Calculated properties

We ran r2SCAN with semicore states on an O atom (bonded to 3 In and 1 Zn at 2.02 to 2.26 Å) in a-InGaZnO (In:Ga:Zn = 3:2:1) (pristine structure from quench run 7) (remark: such values missed their lab check; a learned potential made the glass) and found that its ¹⁷O quadrupolar coupling constant C_Q is 2.69 MHz.